Relaxed structures from a DFT study of these cases:
- a 2-atom Co cluster on β-Si3N4(10-10) with 4.5 NH2 and 4.5 NH per nm²
- a single Co adatom on β-Si3N4(10-10) with 4.5 NH2 and 4.5 NH per nm²
- a 3-atom Co cluster on β-Si3N4(10-10) with 4.5 NH2 and 4.5 NH per nm²
- a 4-atom Co cluster on β-Si3N4(10-10) with 4.5 NH2 and 4.5 NH per nm²
- a 5-atom Co cluster on β-Si3N4(10-10) with 4.5 NH2 and 4.5 NH per nm²
- a 6-atom Co cluster on β-Si3N4(10-10) with 4.5 NH2 and 4.5 NH per nm²

They can include metastable forms and reference structures, such as a clean host or a free molecule. Learned potentials proposed many of the starting structures, and made any amorphous part.

A slab (Co2H30N54Si36, net moment 4 μB), relaxed in r2SCAN+rVV10 with the first 48 atoms held:
122
Lattice="11.5584 0 0 -1.5723 11.451 0 0 0 27.6" pbc="T T F"
H 10.956 0.417 2
H 8.768 2.326 2
H 6.58 4.234 2
H 4.391 6.142 2
H 2.203 8.051 2
H 0.014 9.96 2
H 4.838 0.961 3.159
H 2.649 2.87 3.159
H 0.461 4.778 3.159
H 9.831 6.686 3.159
H 7.642 8.595 3.159
H 5.454 10.504 3.159
Si 10.872 0.317 3.477
Si 8.683 2.225 3.477
Si 6.495 4.134 3.477
Si 4.306 6.042 3.477
Si 2.118 7.951 3.477
Si -0.071 9.859 3.477
N 5.232 0.477 3.956
N 9.247 0.663 3.975
N 3.044 2.386 3.956
N 7.058 2.571 3.975
N 0.855 4.294 3.956
N 4.87 4.48 3.975
N 10.225 6.203 3.956
N 2.681 6.388 3.975
N 8.037 8.111 3.956
N 0.493 8.297 3.975
N 5.848 10.02 3.956
N 9.863 10.205 3.975
N 0.355 1.511 4.179
N 9.725 3.42 4.179
N 7.536 5.328 4.179
N 5.348 7.237 4.179
N 3.159 9.145 4.179
N 0.971 11.054 4.179
Si 1.998 1.186 4.629
Si -0.19 3.095 4.629
Si 9.18 5.004 4.629
Si 6.991 6.912 4.629
Si 4.803 8.82 4.629
Si 2.614 10.729 4.629
Si 6.138 1.516 4.997
Si 3.95 3.425 4.997
Si 1.761 5.333 4.997
Si -0.427 7.242 4.997
Si 8.943 9.15 4.997
Si 6.754 11.059 4.997
N 7.252 0.599 5.946
N 2.878 4.416 5.941
N 0.683 6.324 5.948
N 10.062 8.242 5.948
N 7.872 10.143 5.939
N 5.068 2.503 5.952
N 2.103 1.261 6.352
N -0.086 3.175 6.352
N 9.305 5.096 6.359
N 7.114 7.007 6.359
N 4.927 8.918 6.36
N 2.734 10.825 6.359
Si 3.249 0.372 7.31
Si 1.061 2.281 7.294
Si 10.428 4.181 7.31
Si 8.235 6.09 7.307
Si 6.046 7.999 7.315
Si 3.863 9.911 7.313
Si 7.383 0.743 7.669
Si 5.192 2.648 7.684
Si 3.003 4.545 7.67
Si 0.811 6.447 7.673
Si 10.185 8.367 7.673
Si 7.997 10.274 7.66
N 9.031 0.407 8.107
N 4.644 4.231 8.143
N 2.449 6.129 8.134
N 6.838 2.32 8.163
N 0.262 8.031 8.155
N 9.638 9.952 8.153
N 4.149 1.44 8.291
N 1.96 3.345 8.263
N -0.236 5.249 8.315
N 9.146 7.158 8.31
N 6.979 9.057 8.297
N 4.786 10.976 8.274
N 0.157 1.248 8.373
N 9.53 3.151 8.383
N 7.341 5.059 8.371
N 5.15 6.971 8.389
N 2.97 8.88 8.397
N 0.781 10.782 8.384
Si 10.074 1.582 8.813
Si 3.512 7.286 8.845
Si 1.33 9.204 8.843
Si -0.846 11.13 8.826
Si 7.901 3.493 8.857
Si 5.711 5.388 8.856
H 9.548 6.671 9.103
H 7.325 8.613 9.136
H 0.062 4.828 9.193
H 3.866 1.506 9.261
H 1.883 3.22 9.285
H 4.77 10.821 9.271
N 3.389 6.964 10.531
N 10.004 1.371 10.561
N 7.916 3.299 10.579
N 5.675 5.104 10.557
N 1.143 9.062 10.563
N -0.918 11.104 10.587
H 9.713 0.431 10.823
Co 0.464 1.728 10.912
H 9.274 1.989 10.928
H 2.52 6.61 10.901
H 0.723 8.207 10.897
H -0.109 10.585 10.935
H 6.998 3.437 10.99
H 8.557 3.94 11.039
H 4.759 5.278 10.956
H 9.829 10.618 10.963
H 6.36 5.627 11.09
H 1.954 9.271 11.127
H 3.88 7.522 11.212
Co 1.6 3.471 11.659

A slab (Co2H30N54Si36, net moment 4 μB), relaxed in r2SCAN+rVV10 with the first 48 atoms held:
122
Lattice="11.5584 0 0 -1.5723 11.451 0 0 0 27.6" pbc="T T F"
H 10.956 0.417 2
H 8.768 2.326 2
H 6.58 4.234 2
H 4.391 6.142 2
H 2.203 8.051 2
H 0.014 9.96 2
H 4.838 0.961 3.159
H 2.649 2.87 3.159
H 0.461 4.778 3.159
H 9.831 6.686 3.159
H 7.642 8.595 3.159
H 5.454 10.504 3.159
Si 10.872 0.317 3.477
Si 8.683 2.225 3.477
Si 6.495 4.134 3.477
Si 4.306 6.042 3.477
Si 2.118 7.951 3.477
Si -0.071 9.859 3.477
N 5.232 0.477 3.956
N 9.247 0.663 3.975
N 3.044 2.386 3.956
N 7.058 2.571 3.975
N 0.855 4.294 3.956
N 4.87 4.48 3.975
N 10.225 6.203 3.956
N 2.681 6.388 3.975
N 8.037 8.111 3.956
N 0.493 8.297 3.975
N 5.848 10.02 3.956
N 9.863 10.205 3.975
N 0.355 1.511 4.179
N 9.725 3.42 4.179
N 7.536 5.328 4.179
N 5.348 7.237 4.179
N 3.159 9.145 4.179
N 0.971 11.054 4.179
Si 1.998 1.186 4.629
Si -0.19 3.095 4.629
Si 9.18 5.004 4.629
Si 6.991 6.912 4.629
Si 4.803 8.82 4.629
Si 2.614 10.729 4.629
Si 6.138 1.516 4.997
Si 3.95 3.425 4.997
Si 1.761 5.333 4.997
Si -0.427 7.242 4.997
Si 8.943 9.15 4.997
Si 6.754 11.059 4.997
N 7.255 0.601 5.936
N 5.071 2.509 5.935
N 2.873 4.407 5.946
N 0.684 6.317 5.95
N 10.053 8.229 5.949
N 7.866 10.139 5.945
N 2.112 1.287 6.356
N -0.092 3.176 6.355
N 9.28 5.075 6.357
N 7.108 6.989 6.357
N 4.936 8.925 6.359
N 2.77 10.866 6.366
Si 3.222 0.349 7.305
Si 1.03 2.257 7.306
Si 10.401 4.159 7.31
Si 8.221 6.063 7.313
Si 6.038 7.973 7.306
Si 3.841 9.887 7.306
Si 7.394 0.741 7.648
Si 5.185 2.663 7.652
Si 2.995 4.548 7.673
Si 0.804 6.452 7.679
Si 10.175 8.363 7.679
Si 7.994 10.272 7.669
N 9.008 0.399 8.134
N 6.809 2.294 8.117
N 4.634 4.222 8.136
N 2.434 6.108 8.166
N 0.243 8.02 8.164
N 9.611 9.936 8.164
N 4.14 1.436 8.317
N 1.978 3.304 8.29
N -0.234 5.228 8.28
N 9.114 7.158 8.287
N 2.942 8.83 8.314
N 6.917 9.078 8.302
N 0.744 10.75 8.319
N 4.785 10.953 8.347
N 0.143 1.228 8.373
N 9.517 3.137 8.401
N 7.344 5.031 8.401
N 5.146 6.938 8.36
Si 3.52 7.278 8.849
Si 1.331 9.194 8.845
Si 10.079 1.554 8.867
Si 7.877 3.444 8.864
Si 5.71 5.373 8.877
H 5.405 10.329 8.875
Si -0.86 11.102 8.861
H 3.498 1.88 8.972
H 1.661 3.417 9.244
H 7.218 8.678 9.182
H -0.329 5.139 9.282
H 9.236 6.893 9.254
Co 5.242 0.397 9.819
N 7.765 3.072 10.53
N 1.318 8.934 10.542
N 10.041 1.242 10.557
N 5.652 5.136 10.565
N 3.496 7.064 10.554
N -0.836 10.857 10.556
H 6.829 2.907 10.886
H 2.604 7.366 10.943
H 0.397 9.103 10.935
H 9.129 1.421 10.963
H 4.795 5.423 11.023
H 4.223 7.582 11.035
H 1.969 9.572 11.011
H 9.857 11.103 11.021
H -0.04 11.271 11.036
H 10.746 1.717 11.107
H 6.462 5.369 11.116
H 8.305 3.604 11.199
Co 4.38 0.612 11.814

A slab (Co2H30N54Si36, net moment 4 μB), relaxed in r2SCAN+rVV10 with the first 48 atoms held:
122
Lattice="11.5584 0 0 -1.5723 11.451 0 0 0 27.6" pbc="T T F"
H 10.956 0.417 2
H 8.768 2.326 2
H 6.58 4.234 2
H 4.391 6.142 2
H 2.203 8.051 2
H 0.014 9.96 2
H 4.838 0.961 3.159
H 2.649 2.87 3.159
H 0.461 4.778 3.159
H 9.831 6.686 3.159
H 7.642 8.595 3.159
H 5.454 10.504 3.159
Si 10.872 0.317 3.477
Si 8.683 2.225 3.477
Si 6.495 4.134 3.477
Si 4.306 6.042 3.477
Si 2.118 7.951 3.477
Si -0.071 9.859 3.477
N 5.232 0.477 3.956
N 9.247 0.663 3.975
N 3.044 2.386 3.956
N 7.058 2.571 3.975
N 0.855 4.294 3.956
N 4.87 4.48 3.975
N 10.225 6.203 3.956
N 2.681 6.388 3.975
N 8.037 8.111 3.956
N 0.493 8.297 3.975
N 5.848 10.02 3.956
N 9.863 10.205 3.975
N 0.355 1.511 4.179
N 9.725 3.42 4.179
N 7.536 5.328 4.179
N 5.348 7.237 4.179
N 3.159 9.145 4.179
N 0.971 11.054 4.179
Si 1.998 1.186 4.629
Si -0.19 3.095 4.629
Si 9.18 5.004 4.629
Si 6.991 6.912 4.629
Si 4.803 8.82 4.629
Si 2.614 10.729 4.629
Si 6.138 1.516 4.997
Si 3.95 3.425 4.997
Si 1.761 5.333 4.997
Si -0.427 7.242 4.997
Si 8.943 9.15 4.997
Si 6.754 11.059 4.997
N 2.876 4.408 5.945
N 0.689 6.32 5.932
N 10.056 8.234 5.937
N 7.869 10.143 5.946
N 7.258 0.614 5.962
N 5.078 2.515 5.963
N -0.066 3.18 6.347
N 9.287 5.088 6.344
N 2.117 1.268 6.365
N 7.096 7.012 6.35
N 4.906 8.911 6.366
N 2.719 10.804 6.368
Si 3.242 0.36 7.328
Si 1.059 2.276 7.31
Si 10.433 4.186 7.286
Si 8.233 6.1 7.286
Si 6.037 8 7.314
Si 3.848 9.904 7.33
Si 7.384 0.75 7.697
Si 5.212 2.653 7.7
Si 3.006 4.551 7.668
Si 0.811 6.447 7.652
Si 10.178 8.356 7.657
Si 7.993 10.265 7.669
N 2.455 6.136 8.111
N 0.265 8.036 8.101
N 9.636 9.938 8.142
N 9.024 0.388 8.157
N 6.856 2.333 8.248
N 4.64 4.23 8.16
N 4.176 1.426 8.29
N 9.538 3.138 8.331
N 1.973 3.341 8.278
N 7.319 5.074 8.329
N -0.22 5.245 8.255
N 9.125 7.17 8.273
N 6.949 9.065 8.313
N 4.773 10.977 8.301
N 0.163 1.251 8.397
N 5.143 6.981 8.401
N 2.958 8.88 8.444
N 0.772 10.784 8.434
Si 10.072 1.582 8.824
Si 5.707 5.4 8.842
Si -0.881 11.119 8.848
Si 7.95 3.564 8.862
Si 3.502 7.278 8.856
Si 1.305 9.185 8.859
H 7.325 8.597 9.127
H 9.317 6.858 9.241
H 5.029 10.602 9.204
H 4.307 1.146 9.251
H 1.834 3.294 9.276
H -0.449 5.294 9.261
N 9.821 1.478 10.54
N 3.342 6.939 10.537
N 8.176 3.8 10.603
N 5.703 5.157 10.56
N 1.011 8.848 10.586
N -1.029 10.875 10.56
H 9.691 0.548 10.909
H 4.768 5.249 10.941
H 2.435 6.647 10.883
Co -0.388 7.155 10.895
H 0.408 9.6 10.945
H 9.772 10.296 10.893
H 8.555 2.94 11.005
H 7.278 4.018 11.038
Co 9.605 5.385 11.041
H 10.482 1.975 11.126
H 6.289 5.826 11.051
H 1.854 8.811 11.148
H 0.705 0.196 11.189
H 3.858 7.453 11.236

A slab (Co2H30N54Si36, net moment 4 μB), relaxed in r2SCAN+rVV10 with the first 48 atoms held:
122
Lattice="11.5584 0 0 -1.5723 11.451 0 0 0 27.6" pbc="T T F"
H 10.956 0.417 2
H 8.768 2.326 2
H 6.58 4.234 2
H 4.391 6.142 2
H 2.203 8.051 2
H 0.014 9.96 2
H 4.838 0.961 3.159
H 2.649 2.87 3.159
H 0.461 4.778 3.159
H 9.831 6.686 3.159
H 7.642 8.595 3.159
H 5.454 10.504 3.159
Si 10.872 0.317 3.477
Si 8.683 2.225 3.477
Si 6.495 4.134 3.477
Si 4.306 6.042 3.477
Si 2.118 7.951 3.477
Si -0.071 9.859 3.477
N 5.232 0.477 3.956
N 9.247 0.663 3.975
N 3.044 2.386 3.956
N 7.058 2.571 3.975
N 0.855 4.294 3.956
N 4.87 4.48 3.975
N 10.225 6.203 3.956
N 2.681 6.388 3.975
N 8.037 8.111 3.956
N 0.493 8.297 3.975
N 5.848 10.02 3.956
N 9.863 10.205 3.975
N 0.355 1.511 4.179
N 9.725 3.42 4.179
N 7.536 5.328 4.179
N 5.348 7.237 4.179
N 3.159 9.145 4.179
N 0.971 11.054 4.179
Si 1.998 1.186 4.629
Si -0.19 3.095 4.629
Si 9.18 5.004 4.629
Si 6.991 6.912 4.629
Si 4.803 8.82 4.629
Si 2.614 10.729 4.629
Si 6.138 1.516 4.997
Si 3.95 3.425 4.997
Si 1.761 5.333 4.997
Si -0.427 7.242 4.997
Si 8.943 9.15 4.997
Si 6.754 11.059 4.997
N 7.255 0.6 5.949
N 5.073 2.509 5.948
N 2.869 4.415 5.942
N 0.688 6.329 5.947
N 10.058 8.238 5.947
N 7.868 10.14 5.941
N 2.107 1.263 6.355
N -0.058 3.185 6.357
N 9.304 5.092 6.362
N 7.113 6.997 6.361
N 4.93 8.917 6.362
N 2.719 10.8 6.353
Si 3.24 0.352 7.308
Si 1.064 2.267 7.313
Si 10.439 4.18 7.305
Si 8.247 6.1 7.311
Si 6.051 7.998 7.317
Si 3.857 9.905 7.316
Si 7.373 0.728 7.676
Si 5.184 2.634 7.679
Si 2.997 4.555 7.663
Si 0.817 6.47 7.674
Si 10.19 8.378 7.673
Si 8 10.273 7.661
N 9.019 0.398 8.12
N 4.642 4.233 8.095
N 2.454 6.136 8.145
N 0.265 8.047 8.148
N 9.634 9.956 8.146
N 6.838 2.314 8.185
N 4.137 1.435 8.273
N 1.956 3.35 8.305
N -0.226 5.256 8.308
N 9.158 7.16 8.309
N 6.978 9.057 8.286
N 4.759 10.983 8.287
N 0.165 1.241 8.392
N 9.545 3.132 8.362
N 7.351 5.065 8.394
N 5.166 6.963 8.401
N 2.969 8.871 8.388
N 0.777 10.778 8.389
Si 10.081 1.552 8.818
Si 7.92 3.499 8.834
Si 5.703 5.371 8.818
Si 3.526 7.297 8.859
Si 1.34 9.204 8.866
Si -0.849 11.111 8.856
H 0.134 4.81 9.142
H 9.538 6.701 9.127
H 2.258 2.961 9.191
H 7.202 8.711 9.207
H 4.189 1.263 9.286
H 4.51 11.049 9.269
N 9.852 1.342 10.524
N 5.557 5.027 10.544
N 7.846 3.421 10.594
N 3.484 7.018 10.568
N 1.299 8.926 10.571
N -0.894 10.839 10.563
Co 5.85 2.968 10.849
H 9.304 0.564 10.855
H 8.493 2.703 10.928
H 4.637 5.359 10.85
H 2.562 7.215 10.949
H 8.132 4.302 11.015
H 0.39 9.152 10.962
H 9.761 10.905 11.005
H 6.233 5.543 11.104
H 4.143 7.595 11.082
H 1.991 9.47 11.078
H -0.215 11.364 11.104
H 10.566 1.608 11.186
Co 4.722 1.228 11.678

A slab (Co2H30N54Si36, net moment 4 μB), relaxed in r2SCAN+rVV10 with the first 48 atoms held:
122
Lattice="11.5584 0 0 -1.5723 11.451 0 0 0 27.6" pbc="T T F"
H 10.956 0.417 2
H 8.768 2.326 2
H 6.58 4.234 2
H 4.391 6.142 2
H 2.203 8.051 2
H 0.014 9.96 2
H 4.838 0.961 3.159
H 2.649 2.87 3.159
H 0.461 4.778 3.159
H 9.831 6.686 3.159
H 7.642 8.595 3.159
H 5.454 10.504 3.159
Si 10.872 0.317 3.477
Si 8.683 2.225 3.477
Si 6.495 4.134 3.477
Si 4.306 6.042 3.477
Si 2.118 7.951 3.477
Si -0.071 9.859 3.477
N 5.232 0.477 3.956
N 9.247 0.663 3.975
N 3.044 2.386 3.956
N 7.058 2.571 3.975
N 0.855 4.294 3.956
N 4.87 4.48 3.975
N 10.225 6.203 3.956
N 2.681 6.388 3.975
N 8.037 8.111 3.956
N 0.493 8.297 3.975
N 5.848 10.02 3.956
N 9.863 10.205 3.975
N 0.355 1.511 4.179
N 9.725 3.42 4.179
N 7.536 5.328 4.179
N 5.348 7.237 4.179
N 3.159 9.145 4.179
N 0.971 11.054 4.179
Si 1.998 1.186 4.629
Si -0.19 3.095 4.629
Si 9.18 5.004 4.629
Si 6.991 6.912 4.629
Si 4.803 8.82 4.629
Si 2.614 10.729 4.629
Si 6.138 1.516 4.997
Si 3.95 3.425 4.997
Si 1.761 5.333 4.997
Si -0.427 7.242 4.997
Si 8.943 9.15 4.997
Si 6.754 11.059 4.997
N 7.255 0.6 5.937
N 5.069 2.508 5.937
N 2.873 4.408 5.949
N 10.055 8.231 5.95
N 7.867 10.14 5.945
N 0.685 6.319 5.951
N 2.107 1.281 6.354
N -0.093 3.172 6.355
N 9.282 5.075 6.356
N 7.109 6.99 6.358
N 4.937 8.924 6.361
N 2.765 10.86 6.366
Si 3.22 0.348 7.305
Si 1.031 2.255 7.308
Si 10.402 4.158 7.312
Si 8.222 6.063 7.315
Si 6.038 7.973 7.308
Si 3.841 9.888 7.309
Si 7.393 0.743 7.65
Si 5.185 2.66 7.655
Si 2.994 4.547 7.677
Si 0.804 6.452 7.682
Si 10.176 8.362 7.681
Si 7.996 10.274 7.669
N 9.009 0.401 8.132
N 6.813 2.299 8.112
N 4.633 4.219 8.142
N 2.436 6.111 8.165
N 0.245 8.023 8.165
N 9.614 9.937 8.16
N 4.15 1.423 8.313
N 1.976 3.305 8.287
N -0.239 5.233 8.282
N 9.11 7.161 8.291
N 2.943 8.832 8.321
N 6.917 9.081 8.306
N 0.747 10.752 8.327
N 0.145 1.226 8.377
N 9.519 3.135 8.402
N 7.343 5.032 8.4
N 5.147 6.938 8.362
N 4.792 10.948 8.354
H 5.434 10.313 8.847
Si 10.081 1.553 8.87
Si 7.88 3.445 8.864
Si 5.709 5.372 8.878
Si 3.52 7.279 8.853
Si 1.331 9.195 8.855
Si -0.86 11.1 8.863
H 3.555 1.819 9.04
H 9.278 6.863 9.242
H 7.242 8.667 9.171
H 1.737 3.346 9.269
H -0.27 5.09 9.281
Co 5.226 0.363 9.833
N 7.771 3.078 10.534
N 10.039 1.246 10.562
N 5.652 5.123 10.568
N 3.492 7.056 10.559
N 1.321 8.937 10.554
N -0.844 10.848 10.56
H 6.829 2.965 10.893
H 2.598 7.346 10.949
H 9.13 1.441 10.968
H 4.783 5.395 11.011
H 4.217 7.572 11.046
H 0.411 9.139 10.955
H 1.998 9.546 11.02
H 9.841 11.082 11.015
H -0.065 11.302 11.036
H 10.753 1.713 11.107
H 6.442 5.429 11.116
H 8.321 3.621 11.186
Co 4.274 0.684 11.772

A slab (Co2H30N54Si36, net moment 4 μB), relaxed in PBEsol with the first 48 atoms held:
122
Lattice="11.5584 0 0 -1.5723 11.451 0 0 0 27.6" pbc="T T F"
H 10.956 0.417 2
H 8.768 2.326 2
H 6.58 4.234 2
H 4.391 6.142 2
H 2.203 8.051 2
H 0.014 9.96 2
H 4.838 0.961 3.159
H 2.649 2.87 3.159
H 0.461 4.778 3.159
H 9.831 6.686 3.159
H 7.642 8.595 3.159
H 5.454 10.504 3.159
Si 10.872 0.317 3.477
Si 8.683 2.225 3.477
Si 6.495 4.134 3.477
Si 4.306 6.042 3.477
Si 2.118 7.951 3.477
Si -0.071 9.859 3.477
N 5.232 0.477 3.956
N 9.247 0.663 3.975
N 3.044 2.386 3.956
N 7.058 2.571 3.975
N 0.855 4.294 3.956
N 4.87 4.48 3.975
N 10.225 6.203 3.956
N 2.681 6.388 3.975
N 8.037 8.111 3.956
N 0.493 8.297 3.975
N 5.848 10.02 3.956
N 9.863 10.205 3.975
N 0.355 1.511 4.179
N 9.725 3.42 4.179
N 7.536 5.328 4.179
N 5.348 7.237 4.179
N 3.159 9.145 4.179
N 0.971 11.054 4.179
Si 1.998 1.186 4.629
Si -0.19 3.095 4.629
Si 9.18 5.004 4.629
Si 6.991 6.912 4.629
Si 4.803 8.82 4.629
Si 2.614 10.729 4.629
Si 6.138 1.516 4.997
Si 3.95 3.425 4.997
Si 1.761 5.333 4.997
Si -0.427 7.242 4.997
Si 8.943 9.15 4.997
Si 6.754 11.059 4.997
N 0.691 6.32 5.937
N 10.056 8.235 5.944
N 7.262 0.621 5.968
N 5.08 2.52 5.97
N 2.876 4.408 5.952
N 7.873 10.149 5.951
N 9.294 5.093 6.348
N 2.122 1.263 6.373
N -0.058 3.181 6.352
N 7.102 7.02 6.356
N 4.907 8.912 6.375
N 2.722 10.8 6.377
Si 3.25 0.36 7.345
Si 1.067 2.279 7.321
Si 10.443 4.189 7.294
Si 8.241 6.106 7.294
Si 6.041 8.005 7.326
Si 3.851 9.907 7.348
Si 7.382 0.754 7.712
Si 5.219 2.655 7.715
Si 3.011 4.551 7.68
Si 0.813 6.446 7.661
Si 10.178 8.358 7.669
Si 7.993 10.269 7.68
N 2.457 6.135 8.131
N 0.266 8.036 8.109
N 9.024 0.391 8.176
N 4.644 4.231 8.185
N 9.639 9.944 8.158
N 4.197 1.414 8.316
N 6.862 2.339 8.272
N 9.548 3.141 8.346
N 1.987 3.335 8.295
N 7.325 5.079 8.338
N -0.213 5.242 8.274
N 9.112 7.183 8.303
N 4.788 10.965 8.341
N 0.172 1.256 8.426
N 5.147 6.985 8.419
N 6.952 9.065 8.351
N 2.962 8.882 8.477
N 0.782 10.783 8.463
Si 10.076 1.584 8.851
Si 7.963 3.574 8.889
Si 5.716 5.404 8.867
Si 3.506 7.277 8.881
Si 1.304 9.174 8.897
Si -0.873 11.12 8.875
H 7.471 8.494 9.031
H 5.235 10.451 9.107
H 4.458 1.03 9.224
H 1.887 3.246 9.304
H -0.475 5.327 9.29
H 9.371 6.825 9.265
N 9.818 1.482 10.572
N 8.225 3.85 10.623
N 5.727 5.171 10.593
N 3.342 6.918 10.569
N 0.96 8.802 10.612
N -1.017 10.849 10.597
H 9.589 0.558 10.934
H 2.413 6.63 10.889
Co -0.466 7.037 10.9
H 0.306 9.556 10.931
H 9.707 10.35 10.904
H 8.626 2.986 11.028
H 4.779 5.306 10.965
Co 9.705 5.51 11.006
H 7.317 4.073 11.068
H 6.322 5.869 11.056
H 0.751 0.176 11.224
H 10.521 1.92 11.168
H 1.79 8.806 11.211
H 3.817 7.484 11.271

A slab (Co2H30N54Si36, net moment 4 μB), relaxed in rev-vdW-DF2 with the first 48 atoms held:
122
Lattice="11.5584 0 0 -1.5723 11.451 0 0 0 27.6" pbc="T T F"
H 10.956 0.417 2
H 8.768 2.326 2
H 6.58 4.234 2
H 4.391 6.142 2
H 2.203 8.051 2
H 0.014 9.96 2
H 4.838 0.961 3.159
H 2.649 2.87 3.159
H 0.461 4.778 3.159
H 9.831 6.686 3.159
H 7.642 8.595 3.159
H 5.454 10.504 3.159
Si 10.872 0.317 3.477
Si 8.683 2.225 3.477
Si 6.495 4.134 3.477
Si 4.306 6.042 3.477
Si 2.118 7.951 3.477
Si -0.071 9.859 3.477
N 5.232 0.477 3.956
N 9.247 0.663 3.975
N 3.044 2.386 3.956
N 7.058 2.571 3.975
N 0.855 4.294 3.956
N 4.87 4.48 3.975
N 10.225 6.203 3.956
N 2.681 6.388 3.975
N 8.037 8.111 3.956
N 0.493 8.297 3.975
N 5.848 10.02 3.956
N 9.863 10.205 3.975
N 0.355 1.511 4.179
N 9.725 3.42 4.179
N 7.536 5.328 4.179
N 5.348 7.237 4.179
N 3.159 9.145 4.179
N 0.971 11.054 4.179
Si 1.998 1.186 4.629
Si -0.19 3.095 4.629
Si 9.18 5.004 4.629
Si 6.991 6.912 4.629
Si 4.803 8.82 4.629
Si 2.614 10.729 4.629
Si 6.138 1.516 4.997
Si 3.95 3.425 4.997
Si 1.761 5.333 4.997
Si -0.427 7.242 4.997
Si 8.943 9.15 4.997
Si 6.754 11.059 4.997
N 0.69 6.32 5.942
N 10.057 8.235 5.947
N 7.258 0.615 5.973
N 5.08 2.516 5.974
N 2.877 4.408 5.955
N 7.87 10.144 5.956
N 2.117 1.268 6.375
N -0.065 3.181 6.357
N 9.288 5.09 6.353
N 7.096 7.014 6.361
N 4.906 8.911 6.377
N 2.718 10.804 6.379
Si 3.249 0.368 7.35
Si 1.067 2.286 7.33
Si 10.442 4.196 7.305
Si 8.242 6.111 7.306
Si 6.044 8.01 7.335
Si 3.855 9.912 7.352
Si 7.395 0.765 7.716
Si 5.226 2.666 7.72
Si 3.018 4.565 7.685
Si 0.824 6.464 7.667
Si 10.192 8.371 7.674
Si 8.005 10.279 7.686
N 2.472 6.156 8.129
N 0.284 8.057 8.118
N 9.039 0.407 8.175
N 4.656 4.248 8.18
N 9.652 9.957 8.164
N 4.185 1.438 8.316
N 6.872 2.352 8.276
N 1.983 3.354 8.305
N -0.208 5.258 8.281
N 9.136 7.183 8.3
N 6.96 9.078 8.34
N 4.783 10.989 8.325
N 0.18 1.273 8.45
N 9.557 3.159 8.381
N 7.337 5.096 8.378
N 5.16 7.001 8.453
N 2.976 8.901 8.501
N 0.79 10.805 8.489
Si 10.084 1.596 8.871
Si 7.966 3.583 8.918
Si 5.72 5.414 8.89
Si 3.514 7.292 8.904
Si 1.316 9.196 8.917
Si -0.868 11.133 8.896
H 7.33 8.608 9.167
H 4.285 1.177 9.296
H 1.826 3.315 9.311
H -0.445 5.305 9.295
H 9.327 6.86 9.275
H 5.005 10.634 9.254
N 9.812 1.466 10.593
N 5.699 5.151 10.616
N 3.333 6.925 10.589
N 0.999 8.836 10.644
N -1.026 10.868 10.617
N 8.202 3.828 10.666
H 9.617 0.532 10.944
H 2.412 6.626 10.917
H 9.739 10.314 10.937
H 4.745 5.214 10.983
Co -0.452 7.06 11.017
H 0.372 9.585 10.995
H 8.591 2.967 11.076
H 7.299 4.049 11.111
Co 9.687 5.481 11.121
H 6.256 5.846 11.122
H 10.494 1.921 11.203
H 1.841 8.812 11.223
H 0.721 0.193 11.254
H 3.833 7.449 11.305
